formula  symmetry  system  functional  remark  γ_surf [J/m2]
orthorhombic Ni₂InSn₂  Pmmn, No. 59  (100)-oriented surface, 6.6-Å-thick slab  MACE-MPA-0 (machine-learned potential)  -  0.61
monoclinic V₆Mo  C2/m, No. 12  (100)-oriented surface, 8.9-Å-thick slab  r2SCAN+SOC  -  3.03
TaAsTe  Immm  (100) surface, 3.6 Å film  HSE  doubtful: it includes the strain energy of another functional's geometry  0.96
orthorhombic IrAg₂Zn₈  Immm, No. 71  (001)-oriented surface, 11.4-Å-thick slab  SevenNet-0 (machine-learned potential)  -  0.81
VAlO3  P21/m  (100) surface, 9.8 Å film  HSE  not the ground state  1.53
Ru2Ni3Al5  Cmmm  (100) surface, 8.1 Å film  GAM  doubtful: it includes the strain energy of another functional's geometry  2.48
HfFeB4  Cmmm  (010) surface, 9.0 Å film  MACE-MPA-0 (machine-learned potential)  -  2.67
trigonal ordered Mg₀.₂₅Hg₀.₂₅Zn₀.₅Te  P3m1, No. 156  (112̄0)-oriented surface, 4.4-Å-thick slab  HSE  -  0.17
orthorhombic In₃Se₂  Fdd2, No. 43  (100)-oriented surface, 6.1-Å-thick slab  r²SCAN  doubtful: it includes the strain energy of another functional's geometry  0.21
monoclinic AgGaSTe  Cc, No. 9  (010)-oriented surface, 4.2-Å-thick slab  HSE  -  0.20
orthorhombic ordered Ba₀.₅Sr₀.₅Al  Cmcm, No. 63  (110)-oriented surface, 8.8-Å-thick slab  HSE  doubtful: it includes the strain energy of another functional's geometry  0.66
hexagonal Ti₂Si  P6₃/mmc, No. 194  (101̄0)-oriented surface, 15.2-Å-thick slab  HISS  doubtful: it includes the strain energy of another functional's geometry  2.68
tetragonal HfTa₅Mo₄  P4/mmm, No. 123  (110)-oriented surface, 9.1-Å-thick slab  GGA-PBEsol  -  2.66
Ca4Mg  I4/m  (001) surface, 10.0 Å film  GGA-PBEsol  -  0.59
rhombohedral Sr₂SbBr  R3̄m, No. 166  (112̄0)-oriented surface, 7.1-Å-thick slab  BEEF-vdW  -  0.61
rhombohedral Au₃SnBi₃  R3̄, No. 148  (101̄1)-oriented surface, 13.6-Å-thick slab  GGA-PBEsol  -  0.37